GdMn4Si2 (gadolinium manganese silicide) [Pnnm, No. 58] by PBE+U => maximum site-projected spin moment 6.900 μ_B
zinc-blende SiGe [F-43m] by GGA-PBE (remark: doubtful: it includes the strain energy of another functional's geometry) => ΔE (vs. Pm phase) 9.01 meV atom⁻¹